DFT results

According to DFT (r2SCAN), the Zr-Co-Pd-Zn compound Zr2CoPdZn (space group P21/m) has a shortest Co–Zn distance of 2.43 Å, a shortest Zr–Co distance of 2.61 Å and a shortest Pd–Zn distance of 2.64 Å.
According to DFT (r2SCAN), copper magnesium platinum oxide (CuMgPt2O6) (space group Cmmm) has a bulk elastic modulus of 206 GPa.
According to r²SCAN+U, lithium manganese ruthenium oxide (Li2MnRuO6) (space group C2) has a hole effective mass along [100] of 1.4 m0 and a hole effective mass along [010] of 2.6 m0.
At the DFT (r2SCAN) level, the W-Ni-Pd compound WNiPd (space group Cmcm) shows a λ_dip (reflectance) of 740 nm and a reflectance at the dip minimum of 57 %.
At the r²SCAN+rVV10 level, C14H8Cu2N6O (space group C2/c) shows a N 2p orbital occupancy per atom of 3.5, an occupied N 2p band center relative to the valence band maximum of -5.22 eV, a H 1s orbital occupancy per atom of 0.6 and an occupied H 1s band center relative to the valence band maximum of -7.13 eV.
At the r²SCAN+rVV10 level, titanium niobium sulfide (Ti2NbS6) (space group C2/m) shows a DOS at the Fermi level of 0.34 per eV per atom.
At the DFT (r2SCAN) level, the Sc-Co-Al compound Sc5Co6Al (space group Cmmm) shows an atomic volume of 14.7 A^3/atom.
According to r²SCAN+rVV10, terbium tritelluride (space group Cmcm) has a Fermi-level DOS projected onto Tb 5d orbitals (per eV per Tb atom) of 0.037, a Fermi-level DOS projected onto Te 5s orbitals (per eV per Te atom) of 0.017 and a Fermi-level DOS projected onto Te 5p orbitals (per eV per Te atom) of 0.23.
According to hybrid DFT (HSE06), CsMnInBr4 (space group P21/m) has a highest Mn on-site moment magnitude within atom-centered spheres of 4.39 μB.
At the DFT (r2SCAN) level, the Pd-Bi compound Pd7Bi3 (space group C2/m) shows an average Bader volume per Pd atom of 17.3 Å3 and an average Bader volume per Bi atom of 19.9 Å3.
According to DFT (r2SCAN), zirconium bismuth phosphide (Zr2BiP) (space group P63/mmc) has an unscreened intraband plasma energy of 2.43 eV, a smallest eigenvalue of the unscreened plasma frequency tensor of 2.32 eV, a position of the lowest plasmon resonance of 17.86 eV, an αs (opaque sample) of 48 %, a T_vis of a 10 nm film of 26 % and a width of the energy range where the principal components of Re ε differ in sign of 0.00 eV.
According to DFT (r2SCAN), Sr2Ni3ZnGe4 (space group P-4m2) has an imaginary part of the interband dielectric function at 0.5 eV of 57, an imaginary part of the interband dielectric function at 0.75 eV of 38, an imaginary part of the interband dielectric function at 1 eV of 30, an imaginary part of the interband dielectric function at 1.25 eV of 20, an imaginary part of the interband dielectric function at 1.5 eV of 15 and an imaginary part of the interband dielectric function at 2 eV of 9.6.
According to DFT (r2SCAN), ordered Hf0.25Ti0.75N (space group Cmmm) has an imaginary part of the interband dielectric function at 3 eV of 1.7 and an imaginary part of the interband dielectric function at 5 eV of 6.1.
According to r²SCAN+rVV10, potassium thallium lead sulfide (KTlPbS2) (space group C2/m) has a hole effective mass along [010] of 0.15 m0, a hole eff. mass (3° from c) of 1.5 m0 and a mh at 3° to the (100) plane normal of 8.3 m0.
At the r²SCAN shifted to the HSE06 gap level, SrHfS3 (space group Pmc21) shows a calculated absorption onset relative to the band gap of 0.51 eV, a direct absorption onset at α = 10 μm⁻¹ of 2.51 eV, a direct optical absorption coefficient α at λ = 589 nm of 0.33 per μm and a η_max of an ideal 0.5 μm thick solar cell (direct transitions only) of 15.7 %.
Experiment gives FeSi2 (P4/mmm) a bulk modulus of 182 GPa (α). At the DFT (r2SCAN) level, iron disilicide (space group P4/mmm) shows a d ln μ/d ln V of the magnetic moment μ of 5.84 and a bulk modulus (K) of 193 GPa.
At the DFT (r2SCAN) level, CaCo2Ga2B (space group P4/mmm) shows a shear modulus of 77.8 GPa, a tensile modulus of 191 GPa, a Poisson's ratio (μ) of 0.23, a theoretical density of 6.03 g/cm^3, a bulk modulus (K) of 115 GPa and a universal elastic anisotropy (AU) of 0.41.
At the DFT (r2SCAN) level, Sr6Cu(CN2)2N3 (space group P21/c) shows a second-order elastic constant C11 of 106 GPa, a second-order elastic constant C12 of 39.7 GPa, a second-order elastic constant C13 of 34.8 GPa, a second-order elastic constant C22 of 121 GPa, a second-order elastic constant C23 of 48.9 GPa and a second-order elastic constant C33 of 104 GPa.
According to DFT (r2SCAN), the Ti-Ni-Ir compound Ti4NiIr (space group P4/mmm) has a CIELAB lightness L* of 81, a CIE a* of -3, a colour coordinate b* of 4 and a metric chroma C*ab of 5.
At the r²SCAN shifted to the HSE06 gap level, Na6VO5Br (space group F-43m) shows a direct absorption onset at α = 10 μm⁻¹ of 5.68 eV, a direct optical absorption coefficient α at λ = 589 nm of 0.00 per μm and a η_max of an ideal 0.5 μm thick solar cell (direct transitions only) of 0.0 %.
At the DFT (r2SCAN) level, the Fe-Ir-Pt compound Fe6IrPt5 (space group Immm) shows a DOS at EF with SOC of 0.36 per eV per atom and a cohesive energy including spin-orbit coupling of 5.27 eV atom⁻¹.
At the DFT (r2SCAN) level, Zr2NiPdAu2In2 (space group P-4m2) shows a DOS at EF with SOC of 0.45 per eV per atom.
According to r²SCAN+rVV10, potassium silver lead chloride (K3Ag2PbCl9) (space group P-3m1) has an Ag-site Vzz of -0.25 ×10²¹ V/m², an Ag-site field-gradient asymmetry parameter of 0.00, a Pb-site Vzz of -2.72 ×10²¹ V/m² and a Pb-site field-gradient asymmetry parameter of 0.00.
According to DFT (r2SCAN), ordered Ba0.5Sr0.5O (space group P4/mmm) has an average Bader volume per Ba atom of 23.7 Å3, an average Bader volume per Sr atom of 18.3 Å3 and an average Bader volume per O atom of 17.8 Å3.